DFT results

Formula & Symmetry & Theory & Bulk modulus [GPa] & measured \\
\hline
Cd$_{2}$ZnSeTe$_{2}$ & I$\bar{4}$m2 & Stillinger-Weber (force field) & 49 & - \\
CsCl-type LiPd & Pm$\bar{3}$m & PET-OMAD-S (machine-learned potential) & 82 & - \\
2H-Ge & - & r²SCAN & 71 & Ge (4-coordinated, Fd-3m): bulk modulus 75 GPa \\
LiIrSe2 & R-3m & MACE-MPA-0 (machine-learned potential) & 57 & - \\